Simulation summary

When Rb₄I₇Cl (Amm2) is calculated with r2SCAN+rVV10 (remark: doubtful: the cell and its end members may not have kept one structure), the alloy formation enthalpy from the I4/mmm parent compounds RbCl₂ and RbI₂ is 19.78 meV atom⁻¹.